fluorinated bixbyite Y₂O₃(111) surface (3.1 bridging F/nm²); r²SCAN ΔSCF on r²SCAN+rVV10 geometries (remark: its lab check passed, but had no case like this; its calibration, in a metal, may not carry over); core-level Y 3d5/2 binding energy (interior line, about 4 Å deep, from the vacuum level, calibrated to one measured line) 160.91 eV